First-principles data

* IrCu8 (space group I4/mmm, tetragonal), +1.5% [110] uniaxial strain: PET-MAD-S 1.6 (machine-learned potential) E_strain 0.759 meV per atom, uniaxial stress (+ tensile, − compressive) 1.418 GPa
* 2H-silicon, ε_biax = -2% in the (11-20) plane: spline MEAM (force field) E_strain 9.638 meV per atom, ⟨σ_∥⟩ (tension positive) -3.767 GPa
* MgZn2SSe2 (space group I-4m2, tetragonal), ε_biax = +3% in the (100) plane: PBEsol E_strain 13.74 meV per atom, ⟨σ_∥⟩ (tension positive) 3.297 GPa
* zinc blende beryllium sulfide, ε_biax = +1.5% in the (110) plane: PBEsol E_strain 3.940 meV per atom, ⟨σ_∥⟩ (tension positive) 3.189 GPa
* Sn4S5 (space group I4/m), +2.4% biaxial strain in the (110) plane: PET-OMAD-S (machine-learned potential) E_strain 7.086 meV per atom, ⟨σ_∥⟩ (tension positive) 1.960 GPa
* moganite (SiO2) (space group C2/c), +3% biaxial strain in the (100) plane: LDA E_strain 2.504 meV per atom, ⟨σ_∥⟩ (tension positive) 1.426 GPa
* MgBe2SeS2 (space group Cc, monoclinic), uniaxial strain ∥ [001]: +2.4%, transverse dimensions constant: r2SCAN E_strain 4.123 meV per atom, uniaxial stress (+ tensile, − compressive) 3.018 GPa
* hexagonal close-packed ruthenium, +1.5% [0001] uniaxial strain: EAM (force field) E_strain 3.939 meV per atom, uniaxial stress (+ tensile, − compressive) 4.321 GPa
* Li2ClI (space group I-42d, tetragonal), ε_biax = -1.5% in the (001) plane: PET-OMat-S+D3(BJ) (machine-learned potential) E_strain 0.833 meV per atom, ⟨σ_∥⟩ (tension positive) -0.373 GPa
* spinel cadmium aluminate (space group Fd-3m, cubic), shear strain of +4.5% between the [110] and [001] directions: r2SCAN E_strain 7.020 meV per atom, shear stress 4.777 GPa
* Ba2HfS4 (space group I4/mmm), -1.5% biaxial strain in the (001) plane: r2SCAN E_strain 5.690 meV per atom, ⟨σ_∥⟩ (tension positive) -2.281 GPa
* MgSc2GeO6 (space group P-3m1, trigonal), ε_biax = -1.6% in the (0001) plane: rigid-ion Morse (force field) E_strain 5.607 meV per atom, ⟨σ_∥⟩ (tension positive) -4.745 GPa
* Ga2SeS (space group R3m, rhombohedral), ε_biax = +1% in the (0001) plane: r2SCAN+D3(BJ) E_strain 1.721 meV per atom, ⟨σ_∥⟩ (tension positive) 1.293 GPa
* ZnSnSb2 (space group I-42d), +3.6% biaxial strain in the (001) plane, other dimensions held: HSE06 E_strain 26.03 meV per atom, ⟨σ_∥⟩ (tension positive) 3.160 GPa
* Li6S2Se (space group I4/mmm, tetragonal), (001) biaxial strain, ε_∥ = +1.5%, ε_⊥ = 0: PBEsol E_strain 2.140 meV per atom, ⟨σ_∥⟩ (tension positive) 1.399 GPa
* strontium hafnate (SrHfO3) (space group Cmcm, orthorhombic), ε_biax = +1.5% in the (001) plane: r2SCAN E_strain 5.642 meV per atom, ⟨σ_∥⟩ (tension positive) 4.370 GPa
* Hg3Zn2Te5 (space group I-4m2), -2.4% uniaxial strain along [001]: r2SCAN E_strain 1.665 meV per atom, uniaxial stress (+ tensile, − compressive) -0.660 GPa
* InSn (space group P4/mmm, tetragonal), -1% [100] uniaxial strain: r2SCAN+SOC (remark: doubtful: the k-mesh, or the interpolation on it, may be too coarse) E_strain 0.621 meV per atom, uniaxial stress (+ tensile, − compressive) -0.755 GPa
* CaPtPb2O6 (space group Cmmm), +4.5% uniaxial strain along [100]: MACE-MPA-0 (machine-learned potential) E_strain 12.94 meV per atom, uniaxial stress (+ tensile, − compressive) 6.237 GPa
* YSc2InN4 (space group I4/mmm, tetragonal), +1% [110] uniaxial strain: PET-MAD-S 1.6 (machine-learned potential) E_strain 1.179 meV per atom, uniaxial stress (+ tensile, − compressive) 2.950 GPa
* CaPb2SnTe4 (space group P4/mmm, tetragonal), (001) biaxial strain, ε_∥ = +2.4%, ε_⊥ = 0: MACE-MPA-0 (machine-learned potential) E_strain 11.58 meV per atom, ⟨σ_∥⟩ (tension positive) 2.129 GPa
* Be2ZnSe3 (space group Cc, monoclinic), ε_biax = +3.6% in the (001) plane: PBEsol E_strain 23.41 meV per atom, ⟨σ_∥⟩ (tension positive) 5.293 GPa
* BaMgOPo (space group P63mc), +3% biaxial strain in the (0001) plane: PET-MAD-S 1.6 (machine-learned potential) E_strain 13.36 meV per atom, ⟨σ_∥⟩ (tension positive) 2.444 GPa
* BaCu4As2 (space group Cmmm, orthorhombic), (100) biaxial strain, ε_∥ = +2.4%, ε_⊥ = 0: PET-OMAD-S (machine-learned potential) E_strain 9.457 meV per atom, ⟨σ_∥⟩ (tension positive) 3.312 GPa